Computed values

[PET-OMat-S (machine-learned potential)] TaNb2W3(110) surface (P4/mmm), 9.1 Å thick: surface energy = 2.73 J/m^2
[HSE03] La3Sn4Bi (I4/mcm): average DOS within approximately ±0.4 eV of the Fermi level = 0.490 states/eV per atom
[GW (G0W0@HSE06)] Ba2Pb2Hf3ZrO12 (P-4m2): computed E_gap = 4.12 eV
[HSE06] KLiS(100) surface (P4/nmm), 4.3 Å thick: VBM depth below vacuum = 3.64 eV